Calculated properties

[PBE0-D3(BJ)] gas-phase reaction AuMe3(OH2) → AuMe3 + H2O: interatomic distance from gold to the oxygen atom of the leaving ligand in the reactant = 2.240 Å, total Wiberg-Mayer bond index to the leaving ligand = 0.15, relaxed force constant of the cleaved bond, before cleavage = 81 N/m, Bader fragment charge of the leaving ligand before dissociation = 0.10 e, unrelaxed electronic dissociation energy = 74 kJ/mol